Compound & Symmetry & Method & Hill-averaged Poisson ratio & Longitudinal wave velocity of the polycrystalline aggregate [km/s] & Transverse wave speed c$_T$ in a polycrystalline solid [km/s] & Debye temperature from elastic constants [K] \\
\hline
TaMoW$_2$ & Fm$\bar{3}$m, no. 225 & DFT (PBEsol) & 0.309 & 5.199 & 2.733 & 361.0 \\